DFT results

[ωB97M-V with measured sublimation enthalpies] MoO₂I₂/HCOOH process for Mo, MoO₂I₂(g) + 3 HCOOH(g) → Mo(s) + 3 CO₂(g) + 2 H₂O(g) + 2 HI(g) (remark: this method missed its lab check): reaction enthalpy at 298 K = -1.47 eV
[r2SCAN ΔSCF on r2SCAN+rVV10 geometries] surface of dried amorphous SiO₂, with exposed Si atoms under strain and 1.4 free OH per square nanometre, C atom (bonded to H, C and N; one of 2 alike) of intact adsorbed 1,3-dimethylimidazol-2-ylidene, coverage 0.69 × 10¹⁴ cm⁻² (remark: its lab check passed, but had no case like this; one small patch, and a learned potential made the glass; the surface is metastable, as it has a lower form): C 1s XPS peak position on a binding-energy scale zeroed at the adsorbate-free surface's vacuum level and calibrated with one measured line = 292.35 eV
[r2SCAN] β-Ga₂O₃, Cr(Ga) defect, Ga sublattice position coordinated by 4 O atoms, mean separation 1.84 Å, total spin magnetization 0 μB (charge state +3), 1 μB (charge state +2) (remark: a lower electronic state was found; one charge would lose its carrier to a band; from an extrapolated curve; such barriers missed their lab check, and real ones can be far lower): height of the crossing point above the initial-state minimum in the configuration coordinate diagram, electron capture at q = +3 = 1.05 eV
[r2SCAN] amorphous Al₂O₃ with one added Co atom, charge +3, Fermi level at the gap centre, ⟨lowest-energy site⟩ averaged over the simulation cells (remark: not checked against measurements; a learned potential made the glass; an electronic state is unsure): E_sol (ref. bulk Co) = 3.61 eV, insertion energy relative to an isolated Co atom = -1.01 eV
[rev-vdW-DF2] the reaction Ru(Me-amd)2(CO)2* → Ru(Me-amd)2(CO)* + CO* on Ru(0001) precovered with 10.1 H per nm², 1.59 nm² cell, Me-amd: N,N'-dimethylacetamidinate (remark: this method missed its lab check on clean surfaces' barriers; the search may have missed a lower arrangement of the layer; it binds differently on the clean surface): change in apparent activation energy relative to the clean surface, both measured from the gas phase = 0.52 eV
[transition-state theory on rev-vdW-DF2//r2SCAN+rVV10] bare β-Si₃N₄(101̄0) slab, etch step CH3Cl(g) → CH3 (on 1 N) + Cl (on 1 Si), with the surface's N-Si parted (CH3Cl breaking its C-Cl bond), 1.32 nm² surface cell (remark: not checked against measurements): log10 of the rate constant in s⁻¹ for passage from the adsorbed state through the TS at 25 °C = 4.1, log10 of the rate constant in s⁻¹ for passage from the adsorbed state through the TS at 250 °C = 7.5, log10 of the rate constant in s⁻¹ for passage from the adsorbed state through the TS at 600 °C = 9.3
[binary-encounter-Bethe (BEB) theory on Hartree-Fock orbitals with an ωB97M-V threshold] gaseous Nb(NMe2)3, name: tris(dimethylamido)niobium (remark: not checked against measurements; Hartree-Fock's electronic state may differ from DFT's): rate coefficient for ionization by electron impact (Maxwell–Boltzmann distribution, k_BT_e = 2 eV) = 1.8e-15 m³/s, rate coefficient for ionization by electron impact (Maxwell–Boltzmann distribution, k_BT_e = 3 eV) = 9.1e-15 m³/s, rate coefficient for ionization by electron impact (Maxwell–Boltzmann distribution, k_BT_e = 5 eV) = 4.6e-14 m³/s, rate coefficient for ionization by electron impact (Maxwell–Boltzmann distribution, k_BT_e = 10 eV) = 2.1e-13 m³/s
[RPBE ΔSCF on r2SCAN+rVV10 geometries] bare (001) surface of C54-TiSi₂, surface Si atom (bonded to H, 2 Si and 4 Ti; 0.1 Å above the adsorbate-free surface's top heavy atom) beside reacted SiH2(NHtBu)2 (split into C8H21N2Si (on Si and Ti) and H (on Si)), coverage 0.64 × 10¹⁴ cm⁻² (remark: its lab check passed, but had no case like this; the thin slab distorts; the surface is metastable, as it has a lower form; other products may be lower): Si 2p3/2 binding energy (referenced to the Fermi level, calibrated to one measured line) = 99.37 eV, Si 2p3/2 chemical shift referenced to the substrate's own Si 2p3/2 line = 0.29 eV
[PBE0-D3(BJ)/SMD//B3LYP-D4] wet-etch step in which aqueous F⁻ breaks the Si-O bond of the SiO₂ cluster model Si(OH)₃-OSi(OH)₃, 1 further explicit water, etchant at 1 mol/L, associative path (remark: this method missed its lab check; with so few waters the separated reactants lie too high, so the etchant seems too reactive): free energy of activation ΔG_act (25 °C, max. rise from reactants or any prior minimum) = 52.8 kJ mol⁻¹, decadic logarithm of the Eyring–Polanyi rate per bond in s⁻¹ at 25 °C with etchant at 1 mol dm⁻³ = 3.6
[r2SCAN-D4//ωB97X-D3(BJ)] gas-phase DEA reaction AlOF₂ + e⁻ → AlF₂⁻ + O (remark: not checked against measurements): 0 K thermochemical threshold energy = 2.79 eV
[r2SCAN] amorphous mixed oxide of indium, gallium and zinc in the atomic proportions 1:1:2, Zn atom (bonded to 4 O at 1.93 to 2.01 Å), defect-free, melt-quenched sample 6 (remark: such values missed their lab check; a learned potential made the glass): nuclear quadrupole coupling constant C_Q of ⁶⁷Zn = 23.3 MHz, electric field gradient asymmetry parameter = 0.47
[r2SCAN] InGaZnO₄ in a low-density amorphous state at 4.75 g/cm³, Zn atom (bonded to 4 O; 3.30 Å from the defect) at an O vacancy holding two H (charge 0; as two H on metals; the missing O was bonded to 1 In and 3 Zn; nearest metals Zn at 1.9 Å, In at 2.0 Å, Zn at 2.1 Å, Zn at 2.9 Å and Zn at 3.1 Å) (remark: not checked against measurements; a learned potential made the glass; with the core hole its sign may differ): initial-state Zn 1s binding energy relative to the average for zinc in the defect-free film = -0.31 eV, initial-state zinc 1s core-electron binding energy minus that of the same atom without the defect = -0.12 eV
[RPBE on rescaled PBEsol geometries] Co [No. 194], free-standing (0001) slab, 0.2 nm thick,, number of atomic layers N = 1 (remark: this method missed its lab check on elements' work functions): work function Φ = 4.79 eV
[B2GP-PLYP-D3(BJ)//ωB97X-D3(BJ)] gas-phase dissociative ionization e⁻ + Hf(OMe)3(SMe) → Hf(OMe)3 + SMe⁺ + 2 e⁻ (remark: not checked against measurements): 0 K thermochemical threshold energy = 13.07 eV
[ωB97M-V//ωB97X-D3(BJ)] entrance-channel complex of the gas-phase HfCl₄ + Si(OOH)(OSiH₃)₃ → Hf(OOSi(OSiH₃)₃)Cl₃ + HCl reaction, singlet; second reactant: a molecular model of a hydroperoxide; surface modeled: silica (remark: not checked against measurements): relative enthalpy at 298 K (vs. separated reactants) = -87.8 kJ mol⁻¹
[rev-vdW-DF2] RuSi(110) (CsCl prototype, Ru/Si termination) with Ag on one Si site 2.1 Å deep: height of Ag relative to the top atomic plane of the clean surface = -2.11 Å, Ag displacement from the ideal lattice site = 0.01 Å, Ag–Ru nearest-neighbour distance = 2.58 Å, Ag–Si nearest-neighbour distance = 2.90 Å, net Bader charge of Ag = -0.04 e, maximum host-atom displacement = 0.15 Å
[r2SCAN+rVV10] wurtzite Al0.67Sc0.33N with B on 16.7% of the cation sites, (0001) film at +1% biaxial strain, one quasi-random Al24Sc16B8N48 cell, single domain (remark: not checked against measurements): e33 = 2.66 C/m2, e31 = -0.53 C/m2, e15 = -0.24 C/m2, effective piezoelectric stress coefficient e31,f of a clamped film = -2.23 C/m2
[rev-vdW-DF2] R-stacked bilayer MoSe₂ sliding from the AbA BcB to the AbA CaC configuration, P = 1 GPa along the layer normal, ABC notation starting at the bottom, uppercase for anion sites (remark: not checked against measurements): a (fixed at the monolayer value) = 3.294 Å, change in the electrostatic potential step (top vacuum minus bottom vacuum) = 135.7 mV, 2D ferroelectric polarization (half the magnitude of the out-of-plane dipole change per area on switching) = 0.601 pC/m, C11 component of the monolayer's 2D stiffness tensor = 115.6 N/m, C12 component of the monolayer's 2D stiffness tensor = 25.0 N/m
[r2SCAN ΔSCF on r2SCAN+rVV10 geometries] clean Si-Co-Si trilayer-terminated CoSi₂(111), surface Si atom (bonded to 3 Co and 3 Si, and to O and C of the adsorbate; 0.2 Å below the adsorbate-free surface's top heavy atom) beside reacted Co2(CO)8 (split into 2 × C4CoO4 (on Co and Si)), coverage 0.91 × 10¹⁴ cm⁻² (remark: its lab check passed, but had no case like this; other products may be lower): Si 2p3/2 binding energy (referenced to the Fermi level, calibrated to one measured line) = 100.14 eV, Si 2p3/2 chemical shift referenced to the substrate's own Si 2p3/2 line = 0.75 eV, initial-state term of ΔEB(Si 2p3/2) relative to the substrate line = 0.60 eV, final-state (screening) contribution to the Si 2p3/2 binding energy shift from the substrate line = 0.15 eV
[r2SCAN-D4//PBE0-D3(BJ)] gas-phase reaction SiH3(NEt2) → SiH3 + NEt2 (remark: not checked against measurements): BDE_298 = 331.2 kJ mol⁻¹
[r2SCAN with a full core hole] amorphous mixed oxide of indium, gallium and zinc in the atomic proportions 2:2:1, O atom (neighbours Ga at 1.87 Å (which has 4 O), Ga at 1.95 Å (5 O), In at 2.16 Å (5 O), Zn at 2.24 Å (6 O)), pristine structure from quench run 3, 1 eV line broadening, absolute energy scale set by the measured peak of ZnO (remark: such values missed their lab check; a learned potential made the glass): O K-edge absorption threshold (taken at a cross-section of 0.25 Mb) = 532.32 eV, absorption-weighted mean photon energy ⟨E⟩ at the O K edge from 528 to 548 eV = 538.83 eV, O K-edge XANES peak energy (peak 1 of 3) = 535.4 eV, O K-edge absorption peak energy (2nd of 3 peaks) = 540.4 eV, O K-edge absorption peak energy (3rd of 3 peaks) = 545.2 eV
[rev-vdW-DF2//r2SCAN+rVV10] clean Si(001)-(2×1) with one As atom in the nearest equivalent top-layer site not bonded to the reaction site, reaction PH3(g) → PH2* + H* (dissociative adsorption) at the two atoms of one dimer (bare Si and bare Si), 2.36 nm² surface cell (remark: r2SCAN+rVV10 missed its lab check on barriers): transition-state energy relative to the separated reactants = -0.42 eV, activation energy for the back reaction = 1.78 eV
[ωB97M-V/SMD//B3LYP-D4] intermediate in the aqueous cleavage of the Si-Cl bond of Si(SiH3)3-Cl (a cluster model of silicon after a halogen's etch) by F⁻, 4 further explicit waters, etchant at 1 mol/L, associative path; at this point: adduct: WBI(Si–Cl_leaving) = 0.24, IAO atomic charge at the Si centre = 0.47 e, charge of the departing Cl atom in the intrinsic atomic orbital basis = -0.71 e, Wiberg bond index of the newly formed Si–F bond = 0.47
[transition-state theory on optB88-vdW//r2SCAN+rVV10] clean TiN(100), MoO2Cl2 adsorbed on a full inhibitor layer of ethanol (bound by EtOH → C2H5O* + ½ H2; 6.7 per nm²), less one molecule per cell,, 1.78 nm² periodic slab, gas held at 10 Pa (remark: not checked against measurements; with estimated vibrations): log10 of the equilibrium site occupancy (fraction of sites) by the intact molecule at 400 °C, neglecting reactions = 0.0
[transition-state theory with Eckart tunneling on PBE0-D3(BJ)//ωB97X-D3(BJ)] gas-phase reaction Al(CH3CH(CH3)O)(CH3)2 + cyclo[CH2SiH2CH2SiH2] → Al(CH2SiH2CH2SiH2OCH(CH3)2)(CH3)2, second reactant: a molecular model of a carbosilane ring of two Si; surface modeled: a low-k organosilicate (remark: not checked against measurements; another of the model's groups binds in the highest saddle, which may lie too low; overstated, as the saddle lies below the reactants): decadic logarithm of the reaction rate constant in cm³ per molecule per second at 100 °C in the high-pressure limit = -15.6, decadic logarithm of the reaction rate constant in cm³ per molecule per second at 200 °C in the high-pressure limit = -15.7, decadic logarithm of the reaction rate constant in cm³ per molecule per second at 300 °C in the high-pressure limit = -15.8, decadic logarithm of the reaction rate constant in cm³ per molecule per second at 400 °C in the high-pressure limit = -15.8
[LAK + defect scattering theory] HfAl [No. 63], V(Hf) defect (remark: not checked against measurements): average residual resistivity per at.% over crystal directions, dilute limit = 41.7 μΩ cm per at.%
[HSE06 ΔSCF on HSE06+D3(BJ) geometries] amorphous HfO₂/monolayer WSe₂ stack, Se atom (bonded to 3 W at 2.51 to 2.52 Å; 1.6 Å into the monolayer WSe2 from the interface) in a stack (remark: atoms' shifts narrowly missed their lab check; one small model of the interface): core-level Se 3d binding-energy shift (relative to the mean line inside the monolayer WSe2) = 0.01 eV
[r2SCAN] Ag [Fm-3m], Ag migration by the vacancy mechanism, path: a nearest-neighbour hop (remark: the same calculation in PBEsol missed its lab check): activation volume for migration (positive when the barrier increases with pressure) = 3.0 Å³, strain derivative of the migration barrier for biaxial strain in the (111) plane (tensile positive), minimum over orientations = -25 meV/%, rate of change of the diffusion barrier with equibiaxial tensile strain in the (111) plane, highest value over orientations = -17 meV/%, minimum strain derivative of the migration barrier over orientations, uniaxial stress along [100] (tensile strain positive) = -49 meV/%, max. dE_m/dε over orientations (uniaxial stress ∥ [100], tensile ε > 0) = 20 meV/%
[r2SCAN on HSE06 geometries] sapphire (Al₂O₃), La(Al) defect, charge +2, spin 1, about C1 symmetry, nucleus: Al with 6 O at 1.78 to 2.07 Å, 2.0 Å from the atom with the most spin, mean of 2 alike: ²⁷Al nuclear quadrupole coupling constant (NQCC) = 5.70 MHz, net unpaired spin inside the atomic Voronoi polyhedron = -0.006 electrons
[LDA] layered hexagonal ZnO doped with 50 cat% Be, held flat, relaxed lattice parameters and positions (zero stress), one Zn₂₄Be₂₄O₄₈ SQS, no configurational averaging (remark: not checked against measurements): relative energy (wurtzite phase = 0) = 239.7 meV per formula unit
[PBEsol on rescaled r2SCAN geometries (VASP)] GaP [F-43m], In on Ga's site at the intrinsic stacking fault on (111), charge 0 (remark: not checked against measurements): segregation energy at the site closest to the fault plane (negative = bound) = -0.034 eV
[rev-vdW-DF2] CH₃CHCH₂ adsorbed on the Si-terminated TaSi₂(101̄2) surface (remark: this method missed its lab check on binding energies): ΔG_ads (harmonic approximation, 200 °C, 10 Pa) = 0.33 eV, ΔG_ads (harmonic approximation, 300 °C, 10 Pa) = 0.61 eV, ΔG_ads (harmonic approximation, 400 °C, 10 Pa) = 0.88 eV